Simulation summary

Formula; Symmetry; Method; Result
CsRhF6; R-3; r2SCAN+SOC; net magnetic moment μ 0.25 μ_B/atom
Pb3ZnSSe3; Amm2; LDA; mean atomic volume 25.7 Å3/atom